Computed values

Within PBEsol, ordered Mg0.25Cd0.75Se (P3m1) is found to have a lowest optical phonon at the zone centre (negative if imaginary) of 27.99 cm⁻¹, a mean lattice thermal conductivity at 300 K of 5.486 W/(m K), a lattice thermal conductivity across the c axis at 300 K of 5.985 W/(m K), a lattice thermal conductivity along the c axis at 300 K of 4.489 W/(m K) and a mean lattice thermal conductivity at 300 K with a single isotope of each element of 5.610 W/(m K).
Zr3Ti6CN2 (C2/m) was studied in HSE03, where its calculated band gap equals 0.00 eV.
Within r2SCAN+D3(BJ)-ATM, potassium zirconium fluoride (K2ZrF6) (P-31m) is found to have a lowest optical phonon at the zone centre (negative if imaginary) of -39.30 cm⁻¹, a mean electronic relative permittivity of 1.971, a long-wavelength refractive index (mean over directions) of 1.404 and a birefringence (extraordinary less ordinary index) of -0.004. Measurements on K2ZrF6 (monoclinic, C2/c) find a refractive index of 1.455 (at 589 nm).
Within r2SCAN+D3(BJ), InGaBP3 (P3m1) (uniaxial strain ε = -1% along [0001]) is found to have an energy relative to the unstrained cell of 1.269 meV/atom and a uniaxial stress, positive in tension of -2.090 GPa.